Tl4Cr2F2I5Cl (space group C2/m, #12) / DFT-r2SCAN / density of states within about 0.4 eV of the Fermi energy: 0.110 states/eV per atom / spin polarization around the Fermi energy: 99.71 % / maximum spin magnetic moment on a single atom: 3.325 μ_B / excess enthalpy over a mechanical mixture of Immm Tl2CrFCl3 and Immm Tl2CrFI3: 4.826 meV/atom
Sc6RuP2 (space group P31m, #157), neutral interstitial H, 27-atom simulation cell / r2SCAN+D3(BJ)-ATM / density of states within about 0.4 eV of the Fermi energy: 0.835 states/eV per atom